First-principles data

Formula & Space group & System & Functional & Remark & Defect formation enthalpy ΔHf [eV] \\
\hline
Ag2PO4 & I4/mmm, tetragonal & neutral H interstitial (H_i), supercell size: 28 atoms, reference: pure elements & GGA-PBEsol & - & -1.56 \\
Al8Co4Sc & I4/mmm, tetragonal & neutral Sc antisite on the Co site (ScCo), supercell size: 26 atoms, reference: pure elements & HSE & doubtful: it includes the strain energy of another functional's geometry & 1.47 \\
Ga3InP3As & R3m, rhombohedral & neutral As antisite on the In site (AsIn), supercell size: 32 atoms, reference: pure elements & r²SCAN & - & 1.64 \\
NiCo5Mn6 & Immm, orthorhombic & neutral Mn vacancy (VMn) (next to 6 Co and 2 Ni), supercell size: 24 atoms, reference: pure elements & PET-OMat-S (machine-learned potential) & - & 2.31 \\
Pt9RuMg2 & P4/mmm, tetragonal & neutral Pt vacancy (VPt) (site 3 of 4), supercell size: 24 atoms, reference: pure elements & PET-OMAD-S (machine-learned potential) & - & 1.65 \\
BaSeS & Cmcm, orthorhombic & neutral Se vacancy (VSe), supercell size: 30 atoms, reference: pure elements & MACE-MPA-0+D3(BJ) (machine-learned potential) & - & 0.18 \\
Ta3ZrC4 & I4/mmm, tetragonal & neutral Zr antisite on the Ta site (ZrTa) (site 2 of 2), supercell size: 40 atoms, reference: pure elements & r2SCAN+D3(BJ)+SOC & doubtful: it includes the strain energy of another functional's geometry & -0.96 \\
Hf2BiNaO6 & R3, rhombohedral & neutral Na antisite on the Hf site (NaHf) (site 2 of 2), supercell size: 40 atoms, reference: pure elements & r2SCAN+rVV10 & - & 10.68 \\
ordered Ge1.5Si1.5N4 & P3, trigonal & neutral N vacancy (VN) (site 6 of 8), supercell size: 28 atoms, reference: pure elements & SevenNet-0+D3(BJ) (machine-learned potential) & - & 5.46 \\
Al5Co2Ti & I4/mmm, tetragonal & neutral Co antisite on the Al site (CoAl) (12-fold site), supercell size: 32 atoms, reference: pure elements & r²SCAN & - & 0.83 \\
YGe2TaO8 & I-4m2, tetragonal & neutral Ge vacancy (VGe) (site 2 of 2), supercell size: 36 atoms, reference: pure elements & GGA-PBEsol & doubtful: two programs disagree under PBEsol & 7.09 \\
Zr4GaAl & P4/mcc & neutral Al vacancy, 24-atom cell, from the pure elements & GGA-PBEsol & - & 2.34 \\
InAgMg3 & Pm-3m, cubic & neutral Ag antisite on the In site (AgIn), supercell size: 30 atoms, reference: pure elements & r²SCAN & doubtful & -0.23 \\
LiRbTeCl6 & P312, trigonal & neutral Rb self-interstitial (Rb_i), supercell size: 27 atoms, reference: pure elements & SevenNet-l3i5 (machine-learned potential) & - & -2.78 \\
IrSr2N2 & I4/mmm, tetragonal & neutral Ir vacancy (VIr), supercell size: 25 atoms, reference: pure elements & PET-OMAD-S (machine-learned potential) & doubtful: the cell isn't fully relaxed & 1.50 \\
Pd3Bi2S2 & I213 & neutral Bi vacancy, 28-atom cell, from the pure elements & HSE & doubtful: it includes the strain energy of another functional's geometry & 0.94 \\
Al3GaIn3As7 & Imm2, orthorhombic & neutral Al vacancy (VAl) (site 3 of 3), supercell size: 28 atoms, reference: pure elements & GGA-PBEsol & - & 3.60 \\
TaPO5 & P4/nmm & neutral Ta vacancy, 28-atom cell, from the pure elements & MACE-MPA-0 (machine-learned potential) & - & 18.30 \\
Al5Rh6Ti & Cmmm, orthorhombic & neutral Al vacancy (VAl) (site 3 of 3), supercell size: 36 atoms, reference: pure elements & r²SCAN & - & 2.03 \\
CoFe3Li4O8 & C2/m, monoclinic & neutral Li antisite on the Fe site (LiFe) (site 2 of 2), supercell size: 32 atoms, reference: pure elements & r2SCAN+rVV10 & doubtful: it includes the strain energy of another functional's geometry & -0.46 \\
Au2ScMgSi2 & P-6m2, hexagonal & neutral Au antisite on the Sc site (AuSc), supercell size: 24 atoms, reference: pure elements & PET-OMat-S (machine-learned potential) & - & 2.79 \\
UPdCu4 & F-43m & neutral Pd vacancy, 24-atom cell, from the pure elements & GGA-PBEsol & - & 3.00 \\
HgCd4SeTe4 & Cm, monoclinic & neutral Cd vacancy (VCd) (next to 1 Se and 3 Te), supercell size: 30 atoms, reference: pure elements & r2SCAN+D4+SOC & doubtful: it includes the strain energy of another functional's geometry & 2.76 \\
W8Mo & I4/mmm & neutral N interstitial, 27-atom cell, W-rich & rev-vdW-DF2 & doubtful: it includes the strain energy of another functional's geometry & 1.01 \\